When Bi2SnSe4 (R-3m) is calculated with strained cells' stresses (r2SCAN+rVV10), the longitudinal elastic constant cl (input to AMSET) is 67 GPa.
We ran strained cells' stresses (r2SCAN) on Cu2Al2SeS3 (C2) and found that its longitudinal elastic constant cl (input to AMSET) is 133 GPa.